First-principles data

Compound; Space group; Functional; Computed electronic band gap [eV]; observed
gamma-Ge3N4; -; HSE; 3.42; -
orthorhombic CuAsTe; Pnma, no. 62; HSE; 0.00; -
scheelite-type HfSiO4; -; HSE; 6.76; HfSiO4 (amorphous): band gap 6.0 eV
hexagonal Ba3Co(CN)3; P6_3/m, no. 176; HSE; 1.19; -
tetragonal CuThSe (copper thorium selenide); P4/nmm, no. 129; r²SCAN; 0.00; -
GeMoO4; C2/m; HSE; 1.33; -
tetragonal CuBe2GaTe4 (copper beryllium gallium telluride); I-42m, no. 121; HSE; 1.62; -
rhombohedral Y16Hf15SiO56; R-3m, no. 166; HSE; 4.68; -
monoclinic Li3TcN3 (lithium technetium nitride); P2_1/c, no. 14; HSE; 2.30; -
monoclinic CaAl2O4 (calcium aluminum oxide); P2_1/m, no. 11; HSE06 with spin-orbit coupling; 6.91; -
Ag8SnAs7Se16; P-1; r2SCANh; 0.00; -
AgZn2AlTe4; I-4; G0W0 with spin-orbit coupling; 1.92; -